First-principles data

Crystal; System; Functional; Result
niobium–platinum neutral-atom pair in isolation; lowest electronic state found; scalar-relativistic r2SCAN; "energy of the next electron configuration found above the lowest (0.9 Å apart) 0.05 eV; energy of the next electron configuration found above the lowest (1 Å apart) 0.24 eV; energy of the next electron configuration found above the lowest (1.1 Å apart) 0.37 eV; energy of the next electron configuration found above the lowest (1.2 Å apart) 0.01 eV; energy of the next electron configuration found above the lowest (1.3 Å apart) 0.07 eV; energy of the next electron configuration found above the lowest (1.4 Å apart) 0.44 eV"
tin–cesium neutral-atom pair in isolation; lowest electronic state found; scalar-relativistic r2SCAN; "energy of the next electron configuration found above the lowest (1 Å apart) 0.56 eV; energy of the next electron configuration found above the lowest (2.2 Å apart) 0.99 eV; energy of the next electron configuration found above the lowest (2.4 Å apart) 0.39 eV; energy of the next electron configuration found above the lowest (2.6 Å apart) 0.17 eV; energy of the next electron configuration found above the lowest (2.8 Å apart) 0.62 eV; energy of the next electron configuration found above the lowest (3 Å apart) 0.96 eV"